Computed values

crystal; symmetry; case; functional; remark; result
Ge2Si; C2/m; pressure: 8 GPa; GFN1-xTB (tight binding); without LO-TO splitting; highest-frequency Γ mode without LO–TO splitting 456 1/cm
In3AlN4; Pm; +1.5% biaxial strain in the (100) plane; PET-OMat-S (machine-learned potential); -; atomic volume 14.9 Å3/atom